Simulation summary

Within rev-vdW-DF2//r²SCAN+rVV10, the etch reaction InF3(s) + 3 HCOOH(g) → In(HCOO)3(g) + 3 HF(g) of bulk solid InF₃ (space group R-3c) (remark: only r2SCAN+rVV10 has a lab check's verdict) is found to have an overall reaction energy per atom removed of 1.65 eV. Dicarbonyl(cyclopentadienyl)cobalt adsorbed on amorphous Al₂O₃ film surface with an areal OH density of 7.2/nm² (1.11 nm² cell) was studied in transition-state theory on HSE06-D3(BJ)//r²SCAN+rVV10 (remark: not checked against measurements; includes a surface proton's move; one patch of a glass that a learned potential made; the slab has a lower form), where its Arrhenius activation energy of molecular desorption (250 °C) equals 0.81 eV, its log10 of the rate constant of molecular desorption in s⁻¹ (150 °C) equals 8.3, its log10 of the rate constant of molecular desorption in s⁻¹ (250 °C) equals 10.2, its log10 of the rate constant of molecular desorption in s⁻¹ (350 °C) equals 11.5 and its log10 of the rate constant of molecular desorption in s⁻¹ (450 °C) equals 12.3. the reaction MoO2Cl2* → MoO2Cl* + Cl* on Mo(110) precovered with 3.6 CH3 per nm² (1.12 nm² cell) was studied in rev-vdW-DF2 (remark: this method missed its lab check on clean surfaces' barriers), where its activation barrier from the adsorbed reactant equals 0.28 eV, its energy of the transition state relative to the gas-phase reactant equals -4.16 eV and its energy of the transition state less that on the clean surface, both relative to the gas equals 0.33 eV. the reaction Ru(cymene)(chd)* → Ru(cyclo[CH2CHCHCHCHCH])(cymene)* + H* on Ru(0001) precovered with 3.8 NH per nm² (1.59 nm² cell, chd: 1,3-cyclohexadiene, cymene: p-cymene) was studied in r²SCAN+rVV10//rev-vdW-DF2 (remark: the same calculation in rev-vdW-DF2 missed its lab check on clean surfaces' barriers; any barrier to entering the layer is left out), where its energy of the transition state relative to the gas-phase reactant equals -0.57 eV. CF₄ adsorbed on the Ir(211) surface was studied in rev-vdW-DF2 (remark: this method missed its lab check), where its adsorption energy (negative if bound) equals -0.18 eV and its formation energy (against HF(g), CH4(g) and H2(g)) equals 2.33 eV. polar orthorhombic (Pca21) Hf0.5Zr0.5O2 with Sc on 6.25% of the cation sites and compensating vacancies on 1.56% of the O sites (clamped to the polar phase's (111) plane at -2% biaxial strain, in its own lowest orientation, one quasi-random Hf15Zr15Sc2O63 cell) was studied in DFT (LDA) (remark: not checked against measurements), where its shortest edge of the pseudocubic cell equals 4.966 Å, its middle edge of the pseudocubic cell equals 4.996 Å and its longest edge of the pseudocubic cell equals 5.139 Å. Ni on Ru's site in RuSi (space group Pm-3m) was studied in DFT (r2SCAN) (remark: not checked against measurements), where its formation energy relative to that of Ni's most stable site (extreme Ru-rich limit, where a native defect costs no energy) equals 0.00 eV, its formation energy relative to that of Ni's most stable site (extreme Si-rich limit, where a native defect costs no energy) equals 0.00 eV and its formation energy relative to that of Ni's most stable site (chemical potentials midway between their two extremes) equals 0.00 eV. A Siᵢ center in beta-silicon nitride (space group P6₃/m) (charge +2, atom: N with 4 Si at 1.79 to 2.06 Å, 2.1 Å from the defect) was studied in DFT (r2SCAN), where its Bader charge of N (ground state) equals -2.33 e and its change in the Bader charge of N (from the perfect crystal) equals -0.02 e. the gas-phase reaction Mo(CO)5(NCMe) → Mo(CO)5 + MeCN (NCMe: acetonitrile) was studied in a collision-limit estimate on ωB97M(2)//PBE0-D3(BJ) (remark: not checked against measurements), where its log10 of an upper bound on the high-pressure rate constant in s⁻¹ (200 °C) equals 3.7, its log10 of an upper bound on the high-pressure rate constant in s⁻¹ (300 °C) equals 6.3 and its log10 of an upper bound on the high-pressure rate constant in s⁻¹ (400 °C) equals 8.1. AlMe2(OiPr) adsorbed on bare Ge(100), with buckled dimers (p(2×2)) (coverage 0.78 per nm², intact) was studied in HSE06-D3//r²SCAN+rVV10 (remark: the same calculation in r2SCAN+rVV10 missed its lab check; counts from the monomer, though the vapour can be largely dimers), where its adsorption energy (negative if bound) equals -2.14 eV. Within r²SCAN+rVV10 on rev-vdW-DF2 geometries, an ordered monolayer of the silanetriol C2H8O3Si (O-H* + R-Si(OH)3 → O-Si(OH)2R* + H2O, R = ethyl) on α-cristobalite SiO₂(101) surface with 4.9 single silanol groups per nm² (4.9 molecules per nm², 2 per cell) (remark: this kind of calculation missed its lab check; such changes were mostly too negative; the silanes aren't cross-linked) is found to have a change in work function on coating (the step in the vacuum level, with no band bending) of -0.15 eV. Within DFT (r2SCAN), the (S_Si–As_Si) defect complex in silicon (Si) (charge +1) (remark: such values missed their lab check; one k-point can split like atoms by about 0.3 eV; the frozen core may make Si's shifts 10 to 20% too large) is found to have an initial-state Si 2p binding-energy shift from the perfect crystal (mean over 3 atoms 2.9 Å from the defect's centre) of 1.16 eV, an initial-state Si 2p binding-energy shift from the perfect crystal (mean over 3 atoms 3.3 Å from the defect's centre) of 0.46 eV, an initial-state Si 2p binding-energy shift from the perfect crystal (mean over 2 atoms 3.9 Å from the defect's centre) of 0.42 eV, an initial-state Si 2p binding-energy shift from the perfect crystal (mean over 5 atoms 4.1 Å from the defect's centre) of 0.28 eV and an initial-state Si 2p binding-energy shift from the perfect crystal (mean over 3 atoms 4.7 Å from the defect's centre) of 0.24 eV. SiH₂I₂ on a free-standing graphene monolayer (coverage 0.77 per nm², intact) was studied in r²SCAN+rVV10 (remark: not checked against measurements), where its adsorption energy (negative if bound) equals -0.41 eV. Within hybrid DFT (HSE06), a Rh_Sn center in rutile tin dioxide is found to have an emission width at 300 K (electron capture at charge +1) of 0.55 eV. Co(cyclo[CCHCHCHCH])(CO)2 adsorbed on Co/Si-terminated CoSi(100) was studied in optB88-vdW//rev-vdW-DF2 (remark: the same calculation in rev-vdW-DF2 missed its lab check; some starts fell apart, so it may be short-lived), where its formation energy (against Co(s), CH4(g), H2O(g) and H2(g)) equals 7.32 eV. polar orthorhombic (Pca21) ZrO2 with Ba on 3.12% of the cation sites and compensating vacancies on 1.56% of the O sites ((111) film at -1% biaxial strain, one quasi-random Zr31BaO63 cell) was studied in HSE06 on r²SCAN+rVV10 geometries (remark: not checked against measurements), where its calculated band gap (counting any defect levels) equals 5.3 eV.